| crystal | system | theory | remark | bond length between adsorbate S and surface Ta [Å] | z − z(top heavy atom of the adsorbate-free surface) [Å] |
|---|---|---|---|---|---|
| distorted, bare (100) slab of cubic TaN | S atom (bonded to Ta of the surface) of reacted SF4 (split into S (on Ta) and 4 × F (on Ta)), adsorbed at an areal density of 0.65/nm² | r2SCAN+rVV10 | the thin slab distorts; the surface is metastable, as it has a lower form; other products may be lower | 2.15 | 2.1 |